First-principles data

## Ru6Al5As (space group Immm)
r2SCAN meta-GGA results
phonon-limited resistivity at 300 K along the best direction in r2SCAN, with any correction for spin-orbit coupling: 8.93 μΩ cm

## BaLi<sub>2</sub>Te<sub>2</sub> (space group #164)
r2SCAN+rVV10 results
shear modulus: 18 GPa
Young's modulus: 45 GPa

## CuGd<sub>3</sub>O<sub>6</sub> (space group #2)
Meep, on r2SCAN+U with the gap of HSE06 results
wire-grid extinction ratio at 248 nm: 5.1 dB
wire-grid transmittance at 248 nm: 79 %

## MoV<sub>5</sub> (space group #164)
r2SCAN meta-GGA results
bulk modulus: 158 GPa

## AlCu<sub>2</sub>GaO<sub>4</sub> (space group #164)
r2SCAN meta-GGA results
formation energy: -1.89 eV per atom

## chalcopyrite zinc silicon arsenide
AMSET without the carriers' screening of phonons (r2SCAN's bands fitted to HSE06's, with spin-orbit coupling) results
mobility of electrons at 600 K by AMSET: 202 cm²/(V s)
peak power factor with electrons at 600 K by AMSET: 65.8 μW/(cm K²)
Seebeck coefficient with 10¹⁹ electrons per cm³ at 600 K by AMSET: -386 μV/K
peak figure of merit with electrons at 600 K for an assumed lattice: 1.69
mobility of electrons at 600 K by AMSET along the second-best axis: 207 cm²/(V s)
rate at which polar phonons scatter electrons in the pure crystal at 600 K: 21.9 per ps

## Ba<sub>6</sub>HfO<sub>8</sub> (space group #225)
PBE0 results
calculated band gap: 4.57 eV

## Y3Sc2Al3O12 (space group Ia-3d)
DD-r2SCANH with spin-orbit coupling results
calculated band gap: 7.44 eV
lab value: band gap = 6.0 eV (garnet, 298 K)

## 1T-germanium diiodide
Boltzmann equation in r2SCAN+rVV10 results
mean width of the phonons, as a share of their frequency, at 300 K by the Boltzmann equation in r2SCAN: 13.76 %

## GaKNa<sub>2</sub>S<sub>3</sub> (space group #14)
r2SCAN meta-GGA results
magnetic moment: 0.00 μB per atom

## ZrRhCu2 (space group Pmmn), (001) surface
r2SCAN+rVV10 results
work function: 4.87 eV

## antiperovskite lithium oxybromide (space group #221)
r2SCAN meta-GGA results
formation energy: -1.85 eV per atom